Computed values

## hydroxylated monoclinic (-111) HfO2 with surface densities of 2.3 × 10¹⁴ cm⁻² terminal OH, 2.3 × 10¹⁴ cm⁻² bridging OH and 2.3 × 10¹⁴ cm⁻² H2O, N atom (in C12H33HfN4; bonded to 2 C and Hf, and to Hf of the surface) of reacted Hf(NEtMe)4 (turned into C12H33HfN4 (with H from the slab, on Hf and O)), 0.76 nm⁻² coverage
HSE06 ΔSCF on r2SCAN+rVV10 geometries results
remark: not checked against measurements; other products may be lower
EB(N 1s) − EB(N 1s of N bonded to 2 C and one Hf in gaseous TEMAH): -0.12 eV